Simulation summary

Q: What does r2SCAN ΔSCF on r2SCAN+rVV10 geometries give for a Ti atom (bonded to 4 F, and to 2 O of the surface) of intact adsorbed TiF4 on (101) face of alpha-cristobalite SiO$_2$ carrying 4.9 hydroxyls per square nanometre as single silanols (surface coverage 0.61 nm⁻²) (remark: not checked against measurements; less sure, as electrons probably drifted into a level that the hole pulls down; less sure for a transition metal in a compound)?
A: The Ti 2p3/2 binding energy shift relative to Ti bonded to 4 F in gas-phase TiF$_4$ is -1.46 eV and the final-state term of ΔBE(Ti 2p3/2) vs. gas-phase TiF$_4$ (reference Ti bonded to 4 F) is -1.38 eV.